Calculated properties

one-shot HSE06 on r2SCAN+rVV10 orbitals and geometries predicts that a cubic MgO (110) slab model (rock salt, Fm-3m, 10 cation layers, no substrate) (2×2 cell, with 1 × (O replaced by 2 Cl) on each face per 50 Å² cell) (remark: not checked against measurements; the k-mesh can miss a band edge) has an E_vac − E_VBM averaged over both surfaces of 7.52 eV, an electron affinity averaged over both surfaces of 2.95 eV and a theoretical band gap (counting any surface states) of 4.58 eV.
HSE06 on r2SCAN+rVV10 geometries gives a freestanding (10-10)-oriented film of wurtzite AlN (P63mc, 6 cation layers thick) (at +2% biaxial strain, bare) (remark: not checked against measurements; the k-mesh can miss a band edge) an E_vac − E_VBM averaged over both surfaces of 6.35 eV, an electron affinity averaged over both surfaces of 2.11 eV and a theoretical band gap (counting any surface states) of 4.24 eV.
r2SCAN+rVV10 predicts that a free-standing (0001) film of 4 cation layers cut from hexagonal (P-3m1) La2O3 (indexed on a 3.9 × 3.9 × 6.1 Å cell, at +2% biaxial strain, bare) (remark: the same calculation in HSE06 missed its lab check; the k-mesh can miss a band edge) has an ionisation energy from the bulk band edge (mean of both faces) of 5.31 eV.
r2SCAN+rVV10 predicts that a substrate-free HfO2 film 12 cation layers thick, cut parallel to the (100) plane of the monoclinic P21/c crystal (bare) (remark: not checked against measurements; the k-mesh can miss a band edge) has an E_vac − E_VBM averaged over both surfaces of 7.56 eV, an electron affinity averaged over both surfaces of 3.36 eV and a theoretical band gap (counting any surface states) of 4.20 eV.
one-shot HSE06 on r2SCAN+rVV10 orbitals and geometries gives a substrate-free ZrO2 film 8 cation layers thick, cut parallel to the (110) plane of the monoclinic P21/c crystal (with 1 × (O replaced by 2 Cl) on each face per 39 Å² cell) (remark: this method missed its lab check; the k-mesh can miss a band edge) an ionisation energy from the bulk band edge (mean of both faces) of 9.53 eV.
one-shot HSE06 on r2SCAN+rVV10 orbitals and geometries predicts that a free-standing (001) slab of polar orthorhombic (Pca21) Hf0.5Zr0.5O2 with 6 cation layers (polar axis c, Hf and Zr in alternate planes, 1×2 cell, with 3 × (F⁻ added on the positive face and O replaced by F on the negative face) per 53 Å² cell) (remark: not checked against measurements; it may have no barrier to the lower form; only metastable; the k-mesh can miss a band edge) has a surface ionization energy at the positive end of the polarization of 8.20 eV, an ionisation energy at the polarisation's negative face of 8.35 eV, a P+ surface electron affinity of 2.65 eV, a P− surface electron affinity of 2.80 eV and a theoretical band gap (counting any surface states) of 5.55 eV.
one-shot HSE06 on r2SCAN+rVV10 orbitals and geometries gives free-standing α-Al2O3 in the corundum structure (R-3c, (0001) slab, thickness = 8 cation layers) (indexed on a 4.8 × 4.8 × 13.0 Å cell, with 1 × (3 O replaced by 2 N) on each face per 20 Å² cell) (remark: this method missed its lab check; it may have no barrier to the lower form; only metastable; the k-mesh can miss a band edge) an IP (bulk VBM, higher-vacuum-level side) of 9.61 eV and an ionisation energy from the bulk band edge (face with the lower vacuum level) of 8.40 eV.
one-shot HSE06 on r2SCAN+rVV10 orbitals and geometries gives a free-standing (101) slab of tetragonal (P42/nmc) HfO2 with 6 cation layers (indexed on a 3.6 × 3.6 × 5.2 Å cell, 1×2 cell, bare, doped with 2 Al for Hf and 1 O vacancy per 89 Å² cell, dopants in the second cation layer) (remark: not checked against measurements; the doped film is only metastable; the k-mesh can miss a band edge) an ionisation energy at the face closer to the dopants of 7.20 eV, an ionization potential on the side away from the dopants of 8.00 eV, an electron affinity χ on the dopant side of 1.57 eV, an EA (far face) of 2.37 eV and a theoretical band gap (counting any surface states) of 5.64 eV.
one-shot HSE06 on r2SCAN+rVV10 orbitals and geometries predicts that a free-standing (101) slab of tetragonal (P42/nmc) HfO2 with 6 cation layers (indexed on a 3.6 × 3.6 × 5.2 Å cell, bare, doped with 1 Ti for Hf per 45 Å² cell, dopants in the second cation layer) (remark: not checked against measurements; the doped film is only metastable; the k-mesh can miss a band edge) has an ionisation energy at the face closer to the dopants of 7.89 eV, an ionization potential on the side away from the dopants of 7.88 eV, an electron affinity χ on the dopant side of 2.82 eV, an EA (far face) of 2.81 eV and a theoretical band gap (counting any surface states) of 5.07 eV.
one-shot HSE06 on r2SCAN+rVV10 orbitals and geometries predicts that a substrate-free TiO2 film (tetragonal rutile, P42/mnm) with (101) orientation and 6 layers of cations (2×1 cell, with 2 × (O added as a peroxide) on each face per 50 Å² cell) (remark: not checked against measurements; the k-mesh can miss a band edge) has an E_vac − E_VBM averaged over both surfaces of 8.01 eV.